Calculated properties

gaseous SiF3(acac), name: (acetylacetonato)trifluorosilane; G0W0@ωB97X-D3(BJ)//ωB97X-D3(BJ) (remark: not checked against measurements); binding energy of occupied level 26 (counted from the highest, with levels of like energy grouped): 33.6 eV; binding energy of occupied level 27 (counted from the highest, with levels of like energy grouped): 35.6 eV; binding energy of occupied level 28 (counted from the highest, with levels of like energy grouped): 36.8 eV